Calculated properties

ScGaN2 [R-3m], cell parameters taken from ScAlN2
functional: PBE
calculated minimum direct band gap: 2.861 eV

Al2O3 [R-3], under +4.5% shear between [1-100] and [0001]
functional: GW (G0W0 from PBE)
calculated minimum direct band gap: 8.456 eV
experimental value: unstrained Al2O3 (α (corundum), R-3c): band gap = 9.0 eV (approximate value)

2H-GaS, ε_biax = -2.25% in the (0001) plane, all other strains zero
functional: MACE-MPA-0+D3(BJ) (machine-learned potential)
remark: without LO-TO splitting
highest optical phonon frequency at Γ: 373 cm⁻¹
experimental value: unstrained GaS (β, P63/mmc): highest zone-centre phonon = 357.6 cm⁻¹ (298 K, A1g mode, Raman)

TiSiC2 [P6_3mc]
functional: PBEsol
remark: without LO-TO splitting
highest optical phonon frequency at Γ: 790 cm⁻¹